First-principles data

PET-OMat-S (machine-learned potential) gives a $\mathrm{Si_{Sn}}^{×}$ center in BaPdSnSi$_2$ (I4mm, tetragonal) (25 atoms per supercell, pure elements as reference) a defect formation energy of 0.0 eV.
PET-OMAD-S (machine-learned potential) gives YPd3Au4 (Immm) a volume of 17 Å³ per atom.
HSE06 predicts that RbLiZnO$_2$(100) (I$\bar{4}$m2, tetragonal) (film 5.2 angstroms in thickness) has an ionization potential of 4.3 eV.
PBEsol gives GaAlNAs(100) (Pmn2$_1$, orthorhombic) (film 6.9 angstroms in thickness) an electron affinity of 3.9 eV.